1. hexagonal Zr₄AuGaN₂ [No. 187]: HSE06 formation energy -1.2 eV/atom
2. orthorhombic Zr₃SiSe [No. 63]: vdW-DF3-opt1 density of states within about 0.2 eV of the Fermi level 0.590 states/eV per atom
3. Ru2NiAl3 [Cmmm], on the lattice of Ru2PtAl3: r2SCAN density of states within about 0.2 eV of the Fermi level 0.251 states/eV per atom, Drude plasma energy (mean over directions) 4.792 eV, resistivity times mean free path, ρλ (mean over directions) 15.55 10⁻¹⁶ Ω m²
4. antiperovskite Ca₃SnO [No. 221]: B1WC computed band gap 0.5 eV